DFT results

monoclinic Pd₂Fe₂Zr₂HfAs₄ (space group Pm) was studied in DFT-r2SCAN, where its electrons per atom (filled shells, Pd 4d) equals 9.2, its band centre from the Fermi level (filled shells, Pd 4d) equals -3.66 eV, its electrons per atom (filled shells, As 4s) equals 1.6, its band centre from the Fermi level (filled shells, As 4s) equals -12.08 eV, its electrons per atom (filled shells, As 4p) equals 3.8 and its band centre from the Fermi level (filled shells, As 4p) equals -4.14 eV.